DFT results

We ran r2SCAN meta-GGA on ScZnZr2 in I4/mmm and found that its real part ε_1 of the complex permittivity for 633 nm light is -4.4 and its imaginary part of the dielectric function at 633 nm is 18. When F6Li2Pu in P-31m is calculated with r²SCAN+U, the average volume of lithium atoms by Bader partitioning is 2.8 Å^3, the average volume of plutonium atoms by Bader partitioning is 16.1 Å^3 and the average volume of fluorine atoms by Bader partitioning is 14.2 Å^3. When Ca2Na3O6Tc in C2/m is calculated with r2SCAN meta-GGA, the unsigned quadrupole coupling constant (QCC) of Tc is 30.3 MHz and the highest NQR transition frequency for Tc is 5.00 MHz. When La4PtRu in C2/c is calculated with r2SCAN meta-GGA, the C46 is 0.7 GPa. We ran r2SCAN meta-GGA on LaPd2Zn in R-3m and found that its ħω_p (intraband, unscreened) is 4.70 eV, its minimum Drude plasma frequency over polarization directions is 3.46 eV, its lowest volume plasmon energy E_p is 8.88 eV, its −ε_1/ε_2 at 633 nm is 0.40, its opaque-surface solar absorptance α_sol is 40 % and its T_vis of a 10 nm film is 39 %. We ran r²SCAN+U shifted to the HSE06 gap on FrGdO8W2 in C2/c and found that its n_∞ is 2.11, its electronic part of the relative permittivity (ε_el) is 4.46, its refractive index n (λ = 589 nm) is 2.16, its birefringence in the long-wavelength limit is 0.055, its optical anisotropy Δn (589 nm) is 0.060 and its reciprocal dispersive power is 30. We ran r2SCAN meta-GGA on Ba2AuAl7 in P-4m2 and found that its average volume of barium atoms by Bader partitioning is 26.4 Å^3, its average volume of gold atoms by Bader partitioning is 32.2 Å^3 and its average volume of aluminum atoms by Bader partitioning is 21.2 Å^3. We ran r2SCAN meta-GGA on Ag4F8In in R-3m and found that its average volume per atom is 17.2 Å³ per atom. We ran r2SCAN meta-GGA on AlIrSr in P4/nmm and found that its reflectivity at 450 nm is 54 %, its reflectivity at 550 nm is 52 %, its reflectivity at 633 nm is 57 % and its reflectivity at 650 nm is 58 %. We ran r²SCAN+U on Fe3NiO24P6Sb2 in R3 and found that its m* of holes parallel to the (001) plane is 44 m0. When Mn5Ru6Si in Immm is calculated with r2SCAN meta-GGA, the Mn 3d partial density of states at the Fermi level per eV per Mn atom is 0.42, the Ru 4d partial density of states at the Fermi level per eV per Ru atom is 0.65 and the Si 3p partial density of states at the Fermi level per eV per Si atom is 0.18. We ran r²SCAN+rVV10 on C3HClS3 in P2_1/c and found that its nearest-neighbour bond length d(C–H) is 1.08 Å, its distance between nearest carbon atoms is 1.35 Å, its nearest-neighbour bond length d(C–S) is 1.65 Å and its nearest-neighbour bond length d(C–Cl) is 1.72 Å. We ran r²SCAN+rVV10 on CuMg2GeSe4 in I-42m and found that its enthalpy of formation is -0.75 eV per atom. We ran r²SCAN+rVV10 on Br6NaSrY in P-31c and found that its energy above the convex hull is 23 meV atom⁻¹, its energy of cohesion is 3.94 eV per atom and its volumetric mass density is 3.76 g/cm^3. When Co2F8MgNa in Cmmm is calculated with r²SCAN+U, the net magnetization is 0.00 Bohr magnetons per atom. When Ca3InO in Pm-3m is calculated with r2SCAN meta-GGA, the C11 is 73.1 GPa, the C12 is 44.8 GPa and the C44 is 50.4 GPa. When Ac2GeCl2 in P-3m1 is calculated with r²SCAN+rVV10, the effective mass of conduction electrons within the a–b plane is 0.35 m0 and the electron effective mass along c is 0.56 m0. When Na2ZnGeBr6 in R3 is calculated with r²SCAN+rVV10, the mean energy of the filled bromine 4p states measured from the valence band edge is -2.03 eV. We ran r²SCAN+U on Mn2Na4O5 in Fddd and found that its electron effective mass along the a axis is 0.82 m0, its electron effective mass along c is 10 m0 and its b-axis electron effective mass is 44 m0. We ran r²SCAN+rVV10 on Ag3SbSe4 in I-42m and found that its reflectivity at 450 nm is 30 %, its reflectivity at 550 nm is 25 %, its reflectivity at 633 nm is 22 % and its reflectivity at 650 nm is 21 %. We ran r2SCAN meta-GGA on Cu4Ge4Hf3 in Immm and found that its average interband contribution to Im(ε) in the 800–2500 nm range is 26. We ran r2SCAN meta-GGA on Mg3Sr2Zn in R-3m and found that its average interband contribution to Im(ε) in the 800–2500 nm range is 37. We ran r²SCAN+rVV10 on IrLa8S3Se4 in R-3m and found that its C11 is 121 GPa, its C12 is 48.2 GPa, its C13 is 56.7 GPa, its C33 is 113 GPa, its C44 is 48.1 GPa and its C14 is -14.2 GPa. We ran r2SCAN meta-GGA on Ba8Ge2P in C2/m and found that its ω_p is 1.22 eV, its Fermi velocity v_F (rms) is 2.70 ×10⁵ m/s, its figure of merit ρ_0λ is 94.4 ×10⁻¹⁶ Ω m², its minimum plasma frequency is 0.88 eV, its max. plasma freq. is 1.50 eV and its best-axis ρλ is 68.7 ×10⁻¹⁶ Ω m².